Calculated properties

We ran r2SCAN on a vanadium-for-niobium substitution in NbGe2 [P3_212] (site fraction 1/9) and found that its substitutional energy is 0.75 eV.
We ran r2SCAN on a neutral carbon interstitial in Mo2Ir3B5 [Imm2] (relative to the pure elements, supercell of 50 atoms) and found that its E_form is 3.44 eV.
We ran optB88-vdW on the (001) surface of CaPdCd [Pnma] (8.4 Å slab) (remark: doubtful) and found that its near-Fermi-level density of states (DOS, window half-width ≈ 0.2 eV) is 0.546 states/eV per atom.
We ran HSE06 on the (001) surface of ScNi8P2 [C2/m] (6.7 Å slab) (remark: doubtful: it includes the strain energy of another functional's geometry) and found that its surface energy per unit area is 1.76 J m⁻².
When Te substituting for S in CsYbS2 [R-3m] (1 in 14) is calculated with HSE06 (remark: 4f levels left out), the theoretical widest DOS gap near the Fermi level E_F is 2.850 eV and the theoretical energy separation between the highest filled and lowest empty states is 2.850 eV.
When a (010)-oriented slab of Y7Pd2S2 (thickness ≈ 15 Å, indices referred to the ordered cell) is calculated with PBEsol, the near-Fermi-level density of states (DOS, window half-width ≈ 0.2 eV) is 1.096 states/eV per atom.
We ran vdW-DF2 on a lead-for-niobium substitution in layered LiNbO2 (site fraction 1/8) (remark: doubtful: the moment doesn't fit the electron count, so bands are partly filled on this k-mesh) and found that its net spin magnetisation per cell is 0.872 Bohr magnetons and its largest local magnetic moment (spin contribution) is 0.152 Bohr magnetons.
We ran HSE06 on In substituting for Au in Sr3Pt7Au2 [C2/m] (1 in 6) and found that its substitutional energy is -0.55 eV.
When the (10-10) surface of CdGa2HfO6 [P-3m1] (5.9 Å slab) is calculated with LDA, the ionisation energy is 6.16 eV.
When the (010) surface of In5Al [Cmmm] (13.2 Å slab) is calculated with HSEsol, the WF is 4.27 eV.
When the (010) surface of Mn2Fe2Co [Fmmm] (3.9 Å slab) is calculated with WC, the WF is 4.73 eV.
When Sr2Ni3 [Cmce] is calculated with PBEsol, the E_f is -0.01 eV/atom.
When Ru2CuCo2 [Cm] is calculated with r2SCAN, the net magnetization is 0.87 μ_B/atom.
We ran HISS on the (11-20) surface of Sc4InC2S [P-6m2] (6.7 Å slab) and found that its theoretical E_g is 0.00 eV.
We ran MACE-MPA-0 (machine-learned potential) on a gallium-for-mercury substitution (next to 2 Se and 2 Te) in MgHg3Se2Te2 [Pmm2] (site fraction 1/12) and found that its substitutional energy is -0.32 eV.
We ran HSE06 on the (100) surface of Ge3Si2C [I-4m2] (hydrogen-terminated film, 5.5 Å thick) (remark: doubtful: it includes the strain energy of another functional's geometry) and found that its surface energy γ relative to the bulk crystal and gas-phase H2 is -0.242 J m⁻².